First-principles data

CaPbTe2 (P4/mmm) | PET-OMAD-S (machine-learned potential) | lowest optical-branch frequency at the BZ center (negative for an imaginary mode): 28.08 cm⁻¹
monoclinic BiSbSe2Br2 (P2_1/m, monoclinic), fixed BiSbSe2I2 cell | HSE06 | theoretical lowest direct bandgap: 2.107 eV
monoclinic IrRuNi2Si4 (Pm, monoclinic) | PBEsol | density of states N(E) averaged over approximately EF ± 0.2 eV: 0.348 states/eV per atom
tetragonal LuZnAlC2 (P-4m2, tetragonal) | PBE | volume per atom: 14 Å³ per atom
tetragonal MgSnZn2O4 (P-42m, tetragonal), at a pressure of 8 GPa | PBE | lowest optical-branch frequency at the BZ center (negative for an imaginary mode): 87.62 cm⁻¹
trigonal Cd4SSeTe2 (P3m1, trigonal), (0001) in-plane biaxial strain of +1.5%, no out-of-plane cell relaxation | HSE06@PBE | theoretical bandgap: 0.8 eV
cubic MgAuZn2 (Fm-3m, cubic) | PBEsol (remark: without LO-TO splitting) | maximum zone-center phonon frequency (no LO-TO splitting): 250 cm⁻¹
tetragonal Li2CdGeSe4 (I-42m, tetragonal) | PBE (remark: without LO-TO splitting) | maximum zone-center phonon frequency (no LO-TO splitting): 341 cm⁻¹
Co2PtNi (C2/m), +1.2% biaxial strain in the (001) plane | PBEsol | density of states N(E) averaged over approximately EF ± 0.2 eV: 1.103 states/eV per atom | avg. Fermi velocity vF: 2.927 10⁵ m/s | spin polarisation near the Fermi level: -67.85 % | highest spin magnetic moment among all atomic sites: 1.763 Bohr magnetons | E_strain: 3.830 meV/atom | average of the two in-plane principal stresses (tension taken as positive): 4.208 GPa
SnMgO2 (Cm) | LDA | hole effective mass (harmonic mean over directions): 0.843 m_0
rhombohedral FeNi (R-3m, rhombohedral) | revTPSS | total magnetic moment per atom: 1.6 μB per atom [measured: Fe0.5Ni0.5 (alloy, Fm-3m): saturation moment per atom = 1.56 μB (single crystal, 300 K, disordered, volume magnetization)]
cubic Be3ZnSe4 (P-43m, cubic) | PBEsol | K0: 76 GPa
zinc-blende AlP (F-43m), -1% biaxial strain in the (001) plane | HSE06@PBE | theoretical bandgap: 2.2 eV [measured: unstrained AlP (F-43m): band gap = 2.49 eV]
orthorhombic ZrTi2Zn2Sn2 (Fmmm, orthorhombic), -3% (010) biaxial strain | PBE | E_strain: 28.30 meV/atom | average of the two in-plane principal stresses (tension taken as positive): -8.348 GPa
MgLa6Al (P4/mmm), +1% uniaxial strain along [001] | PBEsol | volume per atom: 30 Å³ per atom
hexagonal Sr5Bi3 (P6_3/mcm, hexagonal), uniaxial [11-20] strain of +1.5% | PET-OMat-S (machine-learned potential) | E_strain: 1.575 meV/atom | uniaxial normal stress (compression negative): 0.848 GPa